[r2SCAN on r2SCAN+rVV10 geometries] bare Ir(111) surface, surface Ir atom (bonded to 9 Ir, and to Br of the adsorbate; 0.1 Å above the adsorbate-free surface's top heavy atom; one of 3 alike) beside intact adsorbed SiBr4, surface coverage 0.98 nm⁻² (remark: at best metastable, as a reacted form is lower): Bader charge of Ir (ground state) = 0.03 e, Bader charge of Ir (with the core hole, counting its charge) = -0.13 e